Simulation summary

## rutile GeO$_{2}$ [No. 136], vacancy-assisted diffusion of substitutional niobium on germanium sites, path: the lowest for long-range travel along one line, charge -3
DFT-HSE06 results
remark: a rival form or path lies close; not checked against measurements
migration volume ΔV$_{m}$ = ∂E$_{m}$/∂P: 8.0 Å3
dE_m/dε for in-plane biaxial strain, (001) plane (ε > 0 in tension): -177 meV/%
lowest (signed) strain coefficient of the migration energy among orientations, under uniaxial tension along [100]: -68 meV/%
highest change in migration barrier per unit tensile strain over all orientations, uniaxial stress along [100]: -30 meV/%